DFT results

compound, space group, system, theory, E_em(Mn²⁺) from r²SCAN+U [eV]
MgSbF₅, P2₁/c, -, "r2SCAN+U, scaled to measurement", 2.11
MgZnB₂O₅, P-1, "ion: Mn2+, site: Mg", "r2SCAN+U, scaled to measurement", 1.956